(110)-oriented tetragonal Ta2ZnGa5 surface [P-4m2, No. 115] by r2SCAN meta-GGA => E_vac − EF 4.3 eV
fluorite-type PtSn2 [Fm-3m], (211) surface by r2SCAN meta-GGA => E_vac − EF 4.5 eV
(010)-oriented monoclinic Pd7SnSb2 surface [P2_1/m, No. 11] by r2SCAN meta-GGA => E_vac − EF 4.7 eV
(001)-oriented orthorhombic Sc5Te2 surface [Cmcm, No. 63] by GGA-PBEsol => E_vac − EF 3.3 eV
(211)-oriented tetragonal Sc2TcSi2 surface [P4/mbm, No. 127] by r2SCAN meta-GGA => E_vac − EF 4.0 eV
(0001)-oriented hexagonal ReRu3 surface [P6_3/mmc, No. 194] by r2SCAN meta-GGA => E_vac − EF 4.9 eV
(130)-oriented orthorhombic LaNi4Si surface [Cmmm, No. 65], non-spin-polarized by DFT-LDA => E_vac − EF 4.2 eV
Mg3Au2Zn [Cmmm], (151) surface by r2SCAN meta-GGA => E_vac − EF 3.9 eV